Simulation summary

crystal	symmetry	case	functional	remark	result
ordered Hf0.25Zr0.25Ti0.5N	P4/mmm, tetragonal	Va_N^{×} center (next to 4 Hf and 2 Ti), 32 atoms per supercell	r²SCAN+SOC	-	D(E) averaged from about 0.4 eV below to about 0.4 eV above E_F 0.428 states/eV per atom
ordered Al0.5Ga0.5PTe2Se2	P1, triclinic	-	r2SCAN	-	volume 30.6 A^3/atom
W7Ta	P-4m2, tetragonal	Nb_Ta center, 1 out of 4	HSE06	doubtful: it includes the strain energy of another functional's geometry	substitution energy E_sub 0.11 eV
ZnCuHfMg	F-43m, cubic	(110) facet, 4.5 Å thick film	HISS	-	D(E) averaged from about 0.2 eV below to about 0.2 eV above E_F 0.434 states/eV per atom
La4BBrCl4	C2/m, monoclinic	(010) facet, 8.2 Å thick film	HSE06	-	calculated band gap 0.00 eV
Mo3Nb2Ta	Cmmm, orthorhombic	-	BEEF-vdW	-	D(E) averaged from about 0.4 eV below to about 0.4 eV above E_F 0.774 states/eV per atom
NbTaHfC3	P4mm, tetragonal	Va_C^{×} center (next to 1 Hf, 4 Nb and 1 Ta), 48 atoms per supercell	HSE06	-	D(E) averaged from about 0.4 eV below to about 0.4 eV above E_F 0.245 states/eV per atom
NbMn4In	F-43m	neutral In vacancy, 24-atom cell	r2SCAN	doubtful	net spin magnetisation per cell 52.25 μB